Formula & Case & Theory & Remark & ¹¹⁵In quadrupolar coupling constant C_Q [MHz] & EFG asymmetry parameter η \\
\hline
amorphous InGaZnO₄ (a-InGaZnO₄) & In atom (neighbours O at 2.02, 2.05, 2.12 and 2.22 Å; nearest metal Zn at 3.28 Å; 3.05 Å from the defect) at an O vacancy (charge +2; the missing O was bonded to 3 In and 1 Ga; nearest metals In at 2.1 Å, Ga at 2.3 Å, In at 2.5 Å, In at 3.0 Å and Ga at 3.3 Å) & HSE06 on r2SCAN geometries & such values missed their lab check, which had only other elements; a learned potential made the glass; includes a lasting rearrangement of the glass & -256 & 0.53 \\